First-principles data

r2SCAN+rVV10 gives a Si dangling bond (backed by two O and one Si) near the interface of SiO2 on Si(110) (1.4 Å into the amorphous SiO2 from interface 1, total charge 0, reaction: Si-H + NH3 → Si-NH2 + H2) (remark: one path at one site in one model; an end point may not be fully relaxed; more than one step, with one saddle converged; not checked against measurements) an energy of the transition state relative to the neutral passivated site alone and NH3 in the gas of 1.43 eV. HSE06 on r2SCAN geometries gives a hydroxyl's O at an O vacancy holding two H (charge +2) in amorphous In-Ga oxide (In:Ga = 1:2) (remark: such values missed their lab check; a learned potential made the glass; some sites aren't minima in HSE06; some sites include a lasting rearrangement of the glass) a size of the quadrupole coupling C_Q of ¹⁷O (mean over 8 sites) of 6.23 MHz, a size of the quadrupole coupling C_Q of ¹⁷O (lowest of 8 sites) of 4.87 MHz, a size of the quadrupole coupling C_Q of ¹⁷O (highest of 8 sites) of 7.71 MHz and a scatter (1σ) of the size of the quadrupole coupling C_Q of ¹⁷O (over 8 sites) of 1.02 MHz.